First-principles data

- Ba3SrY2Sb2O12 (space group R3): r²SCAN refractive index for light polarized perpendicular to the c axis 1.978, refractive index nc (E ∥ c) 1.967
- Rh3Te8 (space group R-3): r²SCAN ρ(300 K) 59.0 μΩ cm